First-principles data

Re2VTi (Fm-3m) was studied in r2SCAN, where its bulk elastic modulus equals 273 GPa.